Relaxed structures from a DFT study of the reaction Si-O + NH3 → Si-NH2 + H-O of one molecule with one Si-O bond in amorphous Hf2Si2O5N2

They can include metastable forms, forms that only their symmetry keeps from distorting, and reference structures, such as a clean host or a free molecule. Many lattices were held, and may come from another functional. Learned potentials proposed many of the starting structures, and made any amorphous part.

A cell of the film with the gas or its products, at a minimum along the reaction's path (3 H, 20 Hf, 21 N, 50 O and 20 Si atoms), relaxed in r2SCAN+rVV10:
114
Lattice="11.4538 0.45 -0.1206 0.4542 11.0337 -0.2322 -0.1188 -0.2239 11.1051" pbc="T T T"
O 10.283 7.397 -0.229
N 7.638 6.616 -0.108
O 1.91 6.799 -0.124
O 4.218 10.009 -0.137
N 7.416 10.224 -0.138
Hf 5.245 0.345 0.007
Si 10.367 0.813 -0.03
N 4.518 7.066 0.144
Si 7.579 4.935 0.381
Si 6.108 6.917 0.723
Hf 3.011 8.365 0.727
O 9.498 1.932 0.787
Hf 10.796 3.965 0.777
Hf 2.219 0.916 0.868
O 0.547 8.578 1.043
O 0.197 0.18 1.082
O 4.104 1.448 1.311
O 2.986 4.341 1.324
O 8.771 4.342 1.322
N 6.253 5.311 1.412
Si 7.268 9.642 1.444
O 11.544 5.581 1.452
O 6.528 8.207 1.642
N 2.692 10.26 1.887
O 6.113 10.723 1.857
Hf 11.152 7.425 1.966
O 6.602 2.648 2.059
H 8.237 6.506 2.308
O 8.625 9.714 2.27
H 8.725 8.073 2.403
O 1.765 2.258 2.565
Hf 8.55 2.398 2.582
Hf 0.69 9.958 2.61
Si 2.814 3.575 2.717
N 8.962 7.095 2.717
O 1.654 7.163 2.786
O 10.498 3.558 2.905
O 4.134 8.466 2.98
Hf 5.459 1.3 3.229
Hf 6.027 4.368 3.177
O 4.31 3.129 3.272
O 10.839 9.146 3.335
Si 3.528 9.997 3.311
O 7.563 0.942 3.636
N 10.468 0.905 3.577
H 8.755 7.279 3.712
O 5.004 5.952 3.829
N 7.985 3.918 4.014
Hf 0.237 1.969 4.125
N 2.173 4.398 4.075
O 11.072 6.463 4.079
Hf 9.373 10.497 4.085
N 4.04 0.145 4.301
Si 4.566 7.445 4.257
Hf 9.795 4.947 4.365
N 2.14 9.969 4.43
Hf 1.565 6.338 4.541
O 5.839 8.174 4.876
O 8.289 9.034 4.881
O 5.979 2.548 5.119
N 3.215 7.462 5.271
N 10.614 3.402 5.516
O 1.926 2.22 5.597
Si 2.463 3.81 5.623
Si 7.019 8.719 5.8
Si 2.334 8.823 5.757
Hf 2.895 0.406 5.948
Hf 7.971 3.016 6.034
O 8.689 5.376 6.027
O 0.9 7.983 6.041
O 10.467 10.2 5.995
O 8.442 1.117 6.148
O 3.953 3.846 6.245
Si 5.1 2.76 6.485
O 1.715 5.004 6.492
O 6.516 10.092 6.47
O 9.995 7.552 6.687
Si 10.973 8.823 6.749
O 4.385 1.354 6.944
O 7.385 7.539 6.865
N 2.896 9.852 6.971
Si 8.709 6.625 7.099
Si 10.794 3.488 7.214
N 6.332 2.947 7.626
O 11.182 4.955 7.733
Hf 9.584 0.509 7.827
N 9.232 3.092 7.818
Hf 6.12 0.476 8.023
O 0.523 2.074 7.988
Si 1.156 5.226 8.08
O 11.086 9.496 8.235
O 0.799 6.741 8.446
N 8.756 5.896 8.627
N 8.423 10.991 8.571
O 5.302 10.472 8.878
Hf 3.311 9.96 8.995
Si 8.852 4.209 9.081
O 2.161 4.558 9.111
O 8.613 8.393 9.277
Si 6.01 3.226 9.356
N 10.702 1.072 9.533
Si 0.695 1.496 9.551
N 2.162 0.684 9.805
O 5.745 1.663 9.848
O 4.764 4.13 9.784
Si 8.542 9.902 9.868
N 7.461 3.792 10.019
Si 8.758 6.942 10.001
O 10.071 4.263 10.134
Hf 0.286 7.829 10.061
O 1.987 8.903 10.063
Hf 3.251 5.11 10.746
O 9.985 10.146 10.672
O 0.778 2.335 11.01

A cell of the film after the reaction (3 H, 20 Hf, 21 N, 50 O and 20 Si atoms), relaxed in r2SCAN+rVV10:
114
Lattice="11.4538 0.45 -0.1206 0.4542 11.0337 -0.2322 -0.1188 -0.2239 11.1051" pbc="T T T"
O 4.367 9.84 -0.203
O 10.017 10.412 -0.208
N 7.631 6.528 -0.056
O 1.937 6.718 -0.109
N 4.505 6.914 -0.093
Si 10.446 0.78 0.066
N 7.393 10.164 0.179
Si 7.54 4.83 0.341
Si 6.014 6.739 0.619
Hf 3.147 8.294 0.614
O 9.651 2.008 0.774
Hf 10.769 3.99 0.768
Hf 2.223 0.821 0.931
O 0.475 8.542 0.997
O 0.256 0.107 1.208
O 2.935 4.304 1.284
O 8.712 4.268 1.311
N 6.13 5.114 1.285
O 4.248 1.104 1.369
O 11.342 5.689 1.474
O 6.15 8.088 1.531
H 9.409 10.737 1.484
Si 7.226 9.297 1.642
H 8.219 7.331 1.85
Hf 10.899 7.57 1.898
N 2.821 10.105 1.87
N 8.639 8.232 2.119
O 6.634 2.352 2.209
O 9.145 11.218 2.285
O 1.817 2.213 2.511
Hf 8.594 2.349 2.553
O 6.613 10.412 2.64
Si 2.778 3.578 2.691
Hf 0.86 9.794 2.732
O 10.462 3.486 2.894
O 1.402 7.356 2.905
O 4.105 8.238 3.013
Hf 6.003 4.248 3.121
Hf 5.27 1.126 3.198
O 4.241 3.055 3.211
H 8.611 8.288 3.157
O 10.714 9.234 3.321
Si 3.578 9.784 3.339
O 4.994 5.784 3.833
O 10.759 6.548 3.931
N 11.08 0.741 3.999
N 7.892 4.024 3.964
N 2.057 4.388 4.027
N 4.397 11.077 4.089
Hf 0.353 2.057 4.156
Si 4.546 7.253 4.306
Hf 9.65 10.666 4.307
O 8.49 1.564 4.436
Hf 9.699 4.889 4.363
Hf 1.328 6.322 4.518
N 2.263 9.7 4.462
O 8.258 9.235 4.74
O 5.847 8.036 4.835
O 5.925 2.347 5.023
N 3.166 7.209 5.306
N 10.604 3.399 5.528
O 1.967 2.216 5.596
Si 2.468 3.815 5.577
Si 7.025 8.741 5.679
Si 2.391 8.634 5.806
Hf 2.785 0.302 5.941
Hf 7.966 2.852 5.932
O 3.982 3.829 6.117
O 8.67 5.313 6.054
O 0.863 7.932 6.067
O 10.484 10.205 6.203
Si 5.052 2.661 6.392
O 6.41 10.019 6.42
O 1.658 4.934 6.467
O 7.985 0.901 6.688
O 10.024 7.496 6.698
O 7.475 7.599 6.758
O 4.316 1.28 6.896
Si 10.989 8.762 6.877
N 2.883 9.725 7
Si 8.7 6.592 7.061
Si 10.782 3.42 7.219
N 6.279 2.917 7.52
N 9.223 2.991 7.808
O 11.133 4.899 7.757
Hf 6.254 0.472 7.871
O 0.522 2.023 8.032
Hf 9.474 0.456 8.053
Si 1.123 5.141 8.052
O 0.855 6.67 8.41
O 11.022 9.349 8.396
N 8.684 5.88 8.603
O 5.349 10.408 8.806
N 8.329 10.96 8.852
Si 8.818 4.167 9.029
Hf 3.372 9.913 8.981
O 2.1 4.434 9.08
Si 5.976 3.179 9.238
O 8.422 8.388 9.421
N 10.78 0.949 9.608
Si 0.73 1.449 9.591
O 4.71 4.045 9.664
O 5.722 1.624 9.75
N 2.201 0.627 9.891
N 7.416 3.744 9.947
Si 8.693 6.896 9.989
O 10.008 4.241 10.121
Hf 0.367 7.682 10.093
O 2.049 8.833 10.05
Si 8.473 9.855 10.1
Hf 3.229 4.985 10.662
O 10.136 7.142 10.784
Hf 5.211 0.024 10.94
O 0.762 2.315 11.032

A cell of the film with the gas or its products, at a minimum along the reaction's path (3 H, 20 Hf, 21 N, 50 O and 20 Si atoms), relaxed in r2SCAN+rVV10:
114
Lattice="11.4538 0.45 -0.1206 0.4542 11.0337 -0.2322 -0.1188 -0.2239 11.1051" pbc="T T T"
N 7.737 6.683 -0.153
N 7.476 10.066 -0.242
Si 10.392 0.881 -0.116
N 4.583 7.096 0.041
Si 7.662 4.992 0.319
Hf 3.082 8.45 0.529
Hf 2.31 0.989 0.728
O 9.481 1.936 0.734
Hf 10.849 3.982 0.688
Si 6.163 6.925 0.661
O 0.709 8.69 0.879
O 0.259 0.296 0.965
O 4.212 1.413 1.21
O 2.997 4.389 1.234
O 8.832 4.398 1.285
N 6.287 5.305 1.289
O 11.601 5.606 1.286
Si 7.366 9.535 1.365
Hf 11.308 7.501 1.706
O 6.561 8.156 1.658
N 2.778 10.314 1.738
O 6.278 10.702 1.781
O 6.671 2.644 2.022
O 8.789 9.568 2.074
O 1.801 2.291 2.448
Hf 0.776 10.057 2.466
Hf 8.619 2.39 2.562
Si 2.831 3.622 2.624
O 1.705 7.102 2.634
O 10.533 3.58 2.805
O 4.188 8.5 2.898
Hf 6.046 4.382 3.049
Hf 5.517 1.288 3.135
O 4.326 3.156 3.156
O 10.997 9.155 3.151
Si 3.585 10.029 3.175
N 10.489 0.936 3.472
O 7.652 0.896 3.583
O 5.001 5.965 3.698
O 10.891 6.558 3.689
Hf 9.418 10.361 3.825
Hf 0.274 2.005 4.025
N 7.981 3.942 3.98
N 2.136 4.442 3.968
N 4.091 0.157 4.187
Hf 9.782 4.96 4.248
Si 4.542 7.444 4.151
N 2.178 10.001 4.27
Hf 1.434 6.374 4.408
O 8.21 9.077 4.696
O 5.775 8.083 4.952
O 5.894 2.543 5.081
N 3.134 7.433 5.1
N 10.73 3.51 5.407
O 1.936 2.23 5.467
Si 2.402 3.842 5.517
Si 2.34 8.849 5.597
H 6.549 6.035 5.669
Si 7.01 8.784 5.709
Hf 2.918 0.414 5.811
O 0.854 8.112 5.86
O 10.37 10.361 5.866
O 8.862 5.505 5.953
Hf 7.759 3.293 6.063
H 5.262 5.168 6.134
O 3.861 3.838 6.208
N 6.277 5.236 6.239
O 8.01 1.299 6.44
O 1.65 5.065 6.353
O 6.508 10.149 6.367
Si 5.005 2.732 6.45
O 10.081 7.69 6.589
Si 10.979 9.017 6.613
O 7.503 7.663 6.8
N 2.943 9.843 6.815
O 4.319 1.327 6.905
Si 8.834 6.752 7.027
Si 10.818 3.578 7.107
H 6.407 5.56 7.204
N 6.191 2.936 7.637
Hf 9.521 0.699 7.727
N 9.245 3.207 7.703
O 11.223 5.009 7.714
Hf 6.293 0.585 7.866
O 0.515 2.114 7.87
Si 1.19 5.308 7.979
O 11.185 9.66 8.087
O 0.835 6.827 8.315
N 8.8 5.968 8.535
N 8.485 11.018 8.558
Hf 3.431 10.049 8.822
O 5.403 10.553 8.762
Si 8.884 4.282 9.001
O 2.262 4.667 8.953
O 8.822 8.418 9.154
Si 0.707 1.549 9.439
Si 6.017 3.223 9.36
N 10.674 1.196 9.456
N 2.167 0.716 9.673
O 4.764 4.098 9.811
O 2.106 8.914 9.838
Si 8.632 9.896 9.8
O 5.897 1.658 9.858
N 7.485 3.878 9.93
Si 8.854 6.983 9.933
Hf 0.344 7.964 9.879
O 10.075 4.33 10.076
O 10.078 10.179 10.597
Hf 3.269 5.165 10.666
O 10.285 7.225 10.774
O 4.168 9.808 10.812
O 0.847 2.418 10.875
O 1.816 6.639 10.866
Hf 5.261 0.074 11.005

A cell of the film after the reaction (3 H, 20 Hf, 21 N, 50 O and 20 Si atoms), relaxed in r2SCAN+rVV10:
114
Lattice="11.4538 0.45 -0.1206 0.4542 11.0337 -0.2322 -0.1188 -0.2239 11.1051" pbc="T T T"
O 4.395 9.961 -0.227
N 7.526 10.137 -0.152
N 7.783 6.658 -0.074
Si 10.446 0.841 -0.046
N 4.611 7.018 0.238
Si 7.716 4.969 0.416
Hf 3.146 8.458 0.648
Hf 2.337 1.002 0.823
O 9.536 1.914 0.782
Hf 10.893 3.979 0.759
Si 6.242 6.911 0.766
O 0.301 0.26 1.046
O 0.75 8.659 0.974
O 4.253 1.432 1.26
O 2.997 4.361 1.281
O 11.604 5.63 1.337
O 8.895 4.355 1.351
Si 7.404 9.574 1.443
N 6.407 5.32 1.456
O 6.611 8.187 1.709
Hf 11.285 7.51 1.806
N 2.83 10.338 1.821
O 6.305 10.73 1.848
O 6.685 2.701 2.136
H 4.226 6.319 2.132
O 8.825 9.582 2.161
O 1.833 2.284 2.522
Hf 8.642 2.407 2.605
Hf 0.832 10.039 2.557
Si 2.847 3.623 2.695
O 1.691 7.069 2.699
O 10.594 3.581 2.893
O 4.146 8.468 2.932
O 4.509 6.054 3.034
Hf 5.547 1.313 3.188
O 4.344 3.185 3.243
Hf 6.05 4.436 3.234
O 11.031 9.153 3.246
Si 3.644 10.001 3.257
N 10.544 0.919 3.546
O 7.69 0.916 3.651
O 10.897 6.544 3.783
Hf 9.466 10.378 3.913
N 8.065 3.904 4.042
N 2.133 4.411 4.049
Hf 0.311 1.982 4.114
Si 4.639 7.286 4.228
N 4.135 0.167 4.256
Hf 9.816 4.929 4.358
N 2.235 9.99 4.366
Hf 1.466 6.363 4.481
O 5.802 8.317 4.734
O 8.289 9.098 4.811
N 5.611 5.8 5.038
O 5.976 2.611 5.111
N 3.186 7.39 5.159
N 10.698 3.419 5.514
O 1.978 2.2 5.563
Si 2.424 3.815 5.597
H 4.93 5.335 5.643
H 6.332 6.14 5.677
Si 2.403 8.809 5.672
Si 7.006 8.764 5.698
Hf 3.01 0.398 5.905
O 0.902 8.052 5.949
O 10.446 10.3 5.93
O 8.754 5.393 6.039
Hf 7.935 3.104 6.086
O 3.893 3.855 6.268
O 1.657 5.028 6.428
O 8.093 1.167 6.471
Si 5.099 2.815 6.486
O 6.524 10.084 6.472
O 10.023 7.63 6.635
O 7.397 7.535 6.733
Si 10.988 8.923 6.671
O 4.452 1.385 6.944
N 3.012 9.81 6.896
Si 8.753 6.681 7.065
Si 10.848 3.52 7.212
N 6.321 3.13 7.612
Hf 9.609 0.586 7.826
N 9.289 3.125 7.818
O 11.214 4.984 7.759
Hf 6.332 0.553 7.906
O 0.587 2.109 7.966
Si 1.183 5.276 8.044
O 11.163 9.584 8.151
O 0.841 6.798 8.38
N 8.804 5.94 8.596
N 8.521 11.006 8.629
O 5.449 10.544 8.82
Hf 3.479 10.019 8.909
O 2.239 4.62 9.027
Si 8.909 4.255 9.075
O 8.737 8.402 9.209
Si 6.071 3.28 9.368
N 10.768 1.117 9.52
Si 0.779 1.515 9.518
N 2.252 0.709 9.762
O 5.888 1.69 9.792
O 4.808 4.138 9.833
O 2.133 8.946 9.946
Si 8.659 9.882 9.87
N 7.525 3.854 10.03
Si 8.868 6.97 9.978
Hf 0.404 7.938 9.97
O 10.114 4.317 10.141
O 10.122 10.138 10.649
Hf 3.278 5.136 10.709
O 10.3 7.245 10.813
O 1.889 6.649 10.9
Hf 5.292 0.101 11.045
O 0.878 2.388 10.952

A cell of the film with the gas or its products, at a minimum along the reaction's path (3 H, 20 Hf, 21 N, 50 O and 20 Si atoms), relaxed in r2SCAN+rVV10:
114
Lattice="10.8604 -0.0117 -0.0561 -0.0153 11.3344 -0.1012 -0.0542 -0.1021 10.9051" pbc="T T T"
Hf 5.557 3.063 -0.045
Hf 2.589 7.028 -0.017
Si 5.886 10.655 0.125
O 3.358 3.337 0.214
N 9.36 4.862 0.21
O 7.425 9.842 0.152
Hf 9.368 10.964 0.45
O 7.463 6.976 0.55
O 0.967 5.949 0.683
Hf 10.364 3.192 0.857
O 7.304 3.047 1.005
Si -0.011 7.243 1.019
Hf 5.522 5.984 1.131
Si 8.525 5.834 1.265
O 9.825 1.263 1.501
O 1.165 8.303 1.488
O 1.26 2.507 1.774
N 5.644 10.471 1.797
O 4.236 1.286 1.945
N 5.12 4.008 1.919
O 3.575 6.448 1.905
N 9.634 6.89 2.096
O 9.071 9.901 2.136
Hf 3.213 2.982 2.218
H 6.622 1.123 2.28
O 7.426 5.167 2.294
Hf 7.143 9.215 2.259
Si 6.677 3.565 2.502
O 3.111 10.177 2.597
Si 4.345 11.196 2.603
H 8.087 1.614 2.808
O 10.075 3.679 2.812
N 7.077 1.756 2.943
O 6.139 7.494 2.872
O 0.517 10.759 3.209
Hf 1.66 9.049 3.299
Hf 0.52 1.405 3.374
Si 3.103 6.019 3.44
O 2.723 4.476 3.474
Si 9.741 7.219 3.769
O 2.515 1.532 3.905
H 6.854 1.473 3.898
O 1.9 7.019 3.887
O 7.215 10.341 3.928
O 8.248 8.012 4.051
O 6.403 3.765 4.188
Hf 9.422 10.23 4.173
O 4.681 0.23 4.34
Si 10.18 4.215 4.349
Si 6.779 7.306 4.382
N 10.702 8.501 4.352
N 9.748 0.948 4.514
O 4.314 6.396 4.503
N 10.196 5.865 4.657
O 0.654 3.312 4.912
O 7.294 5.973 5.053
O 3.344 8.847 5.071
N 8.874 3.556 5.243
Si 3.436 1.089 5.286
Si 7.347 4.38 5.343
O 5.876 8.199 5.436
Si 8.843 1.867 5.563
Si 4.32 7.592 5.627
O 7.278 1.4 5.651
Hf 6.324 10.995 5.805
O 2.406 11.238 5.77
O 3.203 2.724 5.899
Hf 0.752 6.976 5.917
O 8.435 10.211 6.01
Si 1.772 3.612 6.124
N 1.969 5.297 6.295
Si 2.728 9.734 6.412
O 4.744 1.074 6.507
N 1.419 8.74 6.835
N 6.838 4.163 6.924
O 9.492 1.528 7.121
N 3.95 7.052 7.174
Hf 5.192 2.942 7.318
N 4.09 9.897 7.409
N 1.174 2.955 7.592
Si 2.994 5.735 7.608
O 10.759 6.751 7.749
Hf 8.852 10.786 7.804
O 3.9 4.372 7.865
N 6.81 0.042 7.959
Si 10.523 2.481 8.052
O 0.137 10.69 8.113
O 9.507 3.76 8.346
Si 7.809 4.129 8.334
O 6.461 8.097 8.602
O 9.107 9.008 8.602
Hf 0.4 8.586 8.659
O 8.187 5.679 8.821
Hf 4.551 8.315 8.844
Hf 4.289 0.091 8.89
O 4.287 2.245 8.976
N 6.943 2.789 9.013
N 2.193 5.629 9.188
Si 7.092 1.103 9.287
Hf 2.49 3.496 9.336
O 2.343 0.493 9.397
O 10.76 1.556 9.405
Si 0.788 0.186 9.47
Hf 10.616 5.434 9.545
Hf 8.021 7.525 9.557
O 2.182 8.395 9.623
O 8.554 0.495 9.816
N 4.625 9.928 10.081
O 0.676 3.702 10.265
N 10.177 7.429 10.311
O 5.693 4.869 10.379
N 5.946 0.797 10.488
O 4.494 7.13 10.609
O 0.234 10.57 10.598

A cell of the film with the gas or its products, at a minimum along the reaction's path (3 H, 20 Hf, 21 N, 50 O and 20 Si atoms), relaxed in r2SCAN+rVV10:
114
Lattice="10.8604 -0.0117 -0.0561 -0.0153 11.3344 -0.1012 -0.0542 -0.1021 10.9051" pbc="T T T"
Hf 5.502 3.031 0.046
Hf 2.535 7.036 -0.009
N 9.297 4.803 0.2
O 7.399 9.816 0.181
Si 5.87 10.627 0.172
O 3.399 3.344 0.268
O 7.468 7.014 0.544
Hf 9.266 11.021 0.624
O 0.924 5.926 0.689
Hf 10.503 3.269 0.916
Si 10.827 7.235 0.964
Hf 5.481 6.11 1.098
Si 8.529 5.85 1.234
O 7.105 2.932 1.381
O 10.185 1.315 1.461
O 1.164 8.286 1.478
H 7.611 1.617 1.692
N 5.582 10.361 1.827
O 1.374 2.664 1.866
O 3.525 6.566 1.915
O 4.387 1.365 1.999
N 5.021 4.253 2.02
N 9.642 6.85 2.104
O 9.144 9.682 2.14
N 7.869 0.712 2.152
Hf 3.265 3.029 2.328
O 7.423 5.264 2.308
Hf 7.153 9.155 2.268
H 6.988 0.353 2.512
Si 6.549 3.87 2.57
O 3.062 10.292 2.611
Si 4.371 11.229 2.618
O 10.097 3.728 2.843
O 6.118 7.469 2.886
H 8.427 1 2.964
O 0.515 10.734 3.199
Hf 0.571 1.387 3.339
Hf 1.672 9.063 3.28
Si 3.098 6.069 3.445
O 2.688 4.54 3.512
Si 9.744 7.188 3.777
O 2.59 1.558 3.906
O 1.907 7.06 3.932
O 7.242 10.238 3.951
O 6.553 3.497 4.145
O 8.236 7.895 4.1
Hf 9.458 10.191 4.167
N 10.704 8.482 4.34
O 4.716 0.215 4.359
Si 10.229 4.215 4.382
Si 6.753 7.226 4.396
N 9.82 0.936 4.481
O 4.311 6.409 4.511
N 10.209 5.86 4.693
O 0.694 3.299 4.932
O 7.164 5.812 4.983
O 3.376 8.876 5.107
Si 3.474 1.088 5.298
N 8.949 3.54 5.291
Si 7.391 4.255 5.358
O 7.357 1.398 5.537
Si 8.92 1.842 5.538
O 5.897 8.121 5.479
Si 4.32 7.593 5.647
Hf 6.401 11.075 5.752
O 2.412 11.259 5.762
O 3.232 2.731 5.935
Hf 0.765 6.975 5.923
O 8.503 10.271 6.012
Si 1.788 3.605 6.157
N 1.976 5.288 6.319
Si 2.693 9.754 6.427
O 4.775 1.083 6.505
N 1.376 8.762 6.823
N 6.857 4.043 6.932
O 9.533 1.508 7.108
N 3.92 7.06 7.189
Hf 5.164 2.914 7.378
N 3.977 9.929 7.505
N 1.193 2.948 7.627
Si 2.984 5.734 7.635
O 10.766 6.734 7.758
Hf 8.865 10.798 7.84
N 6.843 0.091 7.94
O 3.912 4.384 7.918
Si 10.533 2.464 8.067
O 0.147 10.692 8.163
O 9.503 3.738 8.358
Si 7.806 4.09 8.374
O 9.088 8.963 8.528
O 6.417 8.105 8.626
Hf 0.373 8.594 8.661
O 8.157 5.667 8.796
Hf 4.501 8.339 8.846
Hf 4.194 0.085 8.994
O 4.26 2.232 9.034
N 6.927 2.794 9.132
N 2.171 5.628 9.205
Si 7.075 1.087 9.322
O 10.724 1.556 9.426
Hf 2.498 3.501 9.377
Hf 10.598 5.431 9.525
Hf 8.007 7.529 9.52
Si 0.723 0.17 9.575
O 2.284 0.505 9.555
O 2.155 8.401 9.628
O 8.524 0.469 9.874
N 4.597 9.91 10.136
O 0.7 3.712 10.262
N 10.155 7.4 10.306
N 5.922 0.78 10.527
O 5.774 4.822 10.476
O 4.441 7.084 10.555
O 0.117 10.532 10.639

A cell of the film with the gas or its products, at a minimum along the reaction's path (3 H, 20 Hf, 21 N, 50 O and 20 Si atoms), relaxed in r2SCAN+rVV10:
114
Lattice="10.8604 -0.0117 -0.0561 -0.0153 11.3344 -0.1012 -0.0542 -0.1021 10.9051" pbc="T T T"
Hf 5.429 2.938 -0.033
Hf 2.602 6.981 -0.035
Si 5.891 10.614 0.148
O 3.357 3.333 0.214
O 7.415 9.744 0.157
N 9.408 4.948 0.282
O 8.317 2.585 0.4
Hf 9.442 10.892 0.451
O 7.428 6.912 0.64
O 0.96 6.016 0.686
Hf 10.251 3.14 0.81
Si 10.822 7.274 1.007
Hf 5.525 5.953 1.114
H 7.922 2.117 1.176
Si 8.525 5.814 1.356
O 10.061 1.061 1.575
O 1.101 8.361 1.559
O 1.235 2.511 1.764
N 5.59 10.387 1.797
O 4.232 1.274 1.887
N 5.154 3.922 1.93
O 3.585 6.417 1.896
O 9.074 9.855 2.142
Hf 3.122 2.926 2.243
N 9.61 6.898 2.161
O 7.457 4.987 2.343
Hf 7.134 9.198 2.282
O 3.063 10.204 2.613
Si 4.324 11.193 2.581
N 7.207 2.128 2.694
O 10.03 3.593 2.832
Si 6.495 3.685 2.895
O 6.17 7.425 2.895
H 6.593 1.373 3
H 8.12 1.956 3.123
Hf 0.443 1.419 3.374
Si 3.081 6.018 3.435
Hf 1.638 9.065 3.362
O 0.489 10.758 3.36
O 2.738 4.464 3.461
Si 9.73 7.233 3.829
O 2.492 1.525 3.865
O 1.874 7.006 3.879
O 7.182 10.394 3.893
O 8.234 8.06 4.099
Hf 9.397 10.248 4.18
O 4.661 0.264 4.32
Si 10.124 4.205 4.345
Si 6.778 7.331 4.421
N 10.682 8.501 4.434
N 9.649 0.983 4.516
O 6.169 3.877 4.49
O 4.293 6.396 4.493
N 10.182 5.853 4.68
O 0.595 3.307 4.923
O 7.329 6.011 5.087
O 3.309 8.827 5.072
Si 3.388 1.095 5.275
N 8.793 3.593 5.257
O 5.841 8.207 5.44
Si 7.322 4.457 5.513
Si 8.763 1.899 5.58
Si 4.296 7.579 5.624
O 7.182 1.503 5.689
Hf 6.297 11.075 5.758
O 2.389 11.215 5.753
O 3.108 2.691 5.887
Hf 0.733 6.963 5.97
O 8.338 10.262 5.982
Si 1.717 3.595 6.131
N 1.957 5.276 6.307
Si 2.708 9.723 6.416
O 4.686 1.075 6.518
N 1.424 8.723 6.881
O 9.421 1.556 7.14
N 6.826 4.28 7.079
N 3.956 7.013 7.168
Hf 5.264 2.906 7.373
N 4.081 9.861 7.396
N 1.107 2.962 7.603
Si 3.014 5.687 7.601
O 10.76 6.757 7.806
Hf 8.804 10.752 7.79
O 3.904 4.31 7.861
N 6.74 0.073 7.992
O 0.081 10.705 8.026
Si 10.463 2.484 8.081
O 9.456 3.755 8.44
Si 7.776 4.162 8.485
O 9.081 8.962 8.542
O 6.454 8.058 8.605
Hf 0.384 8.61 8.699
Hf 4.335 0.056 8.835
Hf 4.546 8.286 8.829
O 4.287 2.216 9.033
N 6.88 2.755 9.019
O 8.206 5.711 8.956
N 2.229 5.595 9.193
O 2.341 0.455 9.289
Hf 2.43 3.477 9.329
Si 0.782 0.168 9.384
Si 7.133 1.084 9.356
O 10.751 1.535 9.416
Hf 10.561 5.46 9.604
O 2.2 8.358 9.64
Hf 7.996 7.589 9.651
O 8.572 0.34 9.787
N 4.659 9.916 10.05
O 0.64 3.72 10.265
N 10.136 7.511 10.368
O 5.819 4.719 10.464
O 0.259 10.466 10.467
N 6.023 0.786 10.599
O 4.536 7.027 10.575

A cell of the film after the reaction (3 H, 20 Hf, 21 N, 50 O and 20 Si atoms), relaxed in r2SCAN+rVV10:
114
Lattice="10.8604 -0.0117 -0.0561 -0.0153 11.3344 -0.1012 -0.0542 -0.1021 10.9051" pbc="T T T"
Hf 2.498 7.019 0.018
O 7.245 9.501 0.072
Si 5.833 10.492 0.107
Hf 5.483 2.843 0.182
O 3.4 3.21 0.267
N 9.316 4.779 0.302
Hf 9.554 11.271 0.486
O 8.916 1.956 0.56
O 7.383 6.827 0.599
O 0.87 5.962 0.714
Hf 10.501 3.213 0.971
Si 10.757 7.263 0.987
Hf 5.449 6.009 1.089
Si 8.481 5.759 1.329
O 1.079 8.318 1.525
O 10.8 1.055 1.581
N 5.603 10.36 1.782
O 4.32 1.322 1.949
O 3.494 6.484 1.934
H 7.909 2.235 1.961
O 9.047 10.073 2.036
N 6.914 2.365 2.148
O 1.337 2.93 2.079
N 5.028 4.154 2.059
N 9.532 6.908 2.116
Hf 7.166 9.166 2.222
Hf 3.233 3.017 2.386
O 7.457 5.033 2.43
H 6.542 1.497 2.532
O 3.043 10.233 2.541
Si 4.344 11.178 2.563
O 9.932 3.573 2.913
Si 6.414 3.823 2.916
O 6.143 7.42 2.886
Hf 1.643 9.059 3.34
Hf 0.559 1.449 3.501
Si 3.095 6.056 3.497
O 0.573 10.755 3.522
O 2.823 4.506 3.672
Si 9.671 7.213 3.794
O 7.213 10.35 3.835
O 2.603 1.561 3.921
O 1.868 7.018 3.953
O 8.18 7.969 4.107
Hf 9.415 10.281 4.133
O 4.659 0.16 4.319
N 10.639 8.487 4.337
Si 10.087 4.198 4.401
Si 6.705 7.289 4.44
N 9.702 0.996 4.496
O 6.202 3.764 4.536
O 4.326 6.481 4.514
N 10.126 5.85 4.665
O 0.596 3.314 4.967
O 3.277 8.884 5.065
O 7.154 5.968 5.235
Si 3.427 1.039 5.293
N 8.788 3.593 5.343
O 5.823 8.264 5.449
O 7.207 1.428 5.502
Si 8.763 1.88 5.539
Si 7.294 4.395 5.627
Si 4.269 7.653 5.657
Hf 6.329 11.035 5.668
O 2.353 11.253 5.792
Hf 0.681 6.966 5.929
O 8.356 10.244 5.928
O 3.159 2.723 5.955
Si 1.71 3.617 6.178
N 1.889 5.294 6.336
Si 2.643 9.736 6.424
O 4.689 1.041 6.466
N 1.361 8.713 6.845
O 9.408 1.542 7.108
Hf 4.998 2.934 7.232
N 6.8 4.014 7.196
N 3.869 7.032 7.167
N 4.008 9.85 7.413
N 1.133 2.938 7.638
Si 2.898 5.74 7.645
Hf 8.821 10.719 7.748
O 10.731 6.712 7.787
N 6.73 0.123 7.886
O 3.806 4.373 7.904
O 0.078 10.67 7.962
Si 10.459 2.462 8.056
O 9.491 3.76 8.415
O 9.036 8.895 8.452
Si 7.784 4.072 8.624
O 6.365 7.994 8.575
Hf 0.316 8.568 8.676
Hf 4.307 0.045 8.845
Hf 4.461 8.273 8.827
O 4.373 2.23 8.968
O 8.15 5.664 8.984
N 2.131 5.603 9.241
Si 0.77 0.137 9.324
O 2.322 0.49 9.263
Si 7.091 1.003 9.312
O 10.7 1.472 9.358
Hf 2.466 3.474 9.398
N 7.213 2.705 9.528
Hf 10.526 5.421 9.588
Hf 7.922 7.613 9.636
O 2.123 8.35 9.626
O 8.479 0.151 9.733
N 4.515 9.881 10.066
O 0.683 3.669 10.296
N 10.091 7.423 10.33
O 0.203 10.448 10.396
N 5.956 0.666 10.529
O 5.742 4.631 10.543
O 4.424 6.996 10.556
H 8.248 2.276 10.777
